Simulation summary

WS2 (tungsten disulfide), nanosheet, +1% in-plane biaxial strain by DFT-HSE06 → ionization potential 6.25 eV
Sb2SeTe2, nanosheet, +0.5% in-plane biaxial strain by DFT-PBE → ionization potential 5.06 eV
MoO3 (molybdenum(VI) oxide), nanosheet, +0.75% in-plane biaxial strain by rSCAN → ionization potential 8.98 eV
SnSe (tin monoselenide), nanosheet by SCAN → ionization potential 4.23 eV
CdNiCl4, sheet by r2SCAN+rVV10 → ionization potential 7.67 eV
PbO (lead(II) oxide), nanosheet by DFT-PBE → ionization potential 4.43 eV
Ge2SSe, nanosheet by DFT-HSE06 → ionization potential 4.56 eV
BiSb3Se2Te4, sheet, +1% uniaxial strain along a shortest lattice vector by DFT-PBEsol → ionization potential 5.12 eV